DFT results

When Y2ScGaAlN5 (space group Cm) (uniaxial strain ε = -1.5% along [100]) is calculated with PET-OMAD-S (machine-learned potential), the volume is 11.6 Å³/atom.